DFT results

| Compound | Symmetry | System | Method | Result | measured |
|---|---|---|---|---|---|
| antifluorite lithia | - | P substitutional on Li (PLi), 1 of 32 replaced | PBEsol | substitution energy 4.8 eV | - |
| Ga2S2Se | I41md | - | PET-OMat-S (machine-learned potential) | volume 26 Å³/atom | - |
| Zn4SbPN6 | Cm, monoclinic | - | WC | formation energy -0.3 eV/atom | - |
| CaF2-type platinum dialuminide | - | Ir substitutional on Pt (IrPt), 1 of 8 replaced | vdW-DF3-opt2 | substitution energy 0.6 eV | - |
| ZnP2 | Pna21 | - | MACE-MPA-0 (machine-learned potential) | formation energy -0.3 eV/atom | ZnP2 (phase not stated): formation enthalpy = -24.3 kcal/mol (298 K) |
| Ti6C3O2 (110) surface | C2/m, monoclinic | d_slab = 13.0 Å | TM | density of states within about 0.2 eV of the Fermi level 0.475 states/eV per atom | - |
| BaRh2B2 | I4/mmm, tetragonal | neutral vacant Ba site (VBa), supercell size: 25 atoms | r2SCAN | density of states within about 0.4 eV of the Fermi level 0.287 states/eV per atom | - |
| CaPd2In7 (100) surface | I4/mmm, tetragonal | d_slab = 6.9 Å | r2SCAN | surface energy 0.8 J/m2 | - |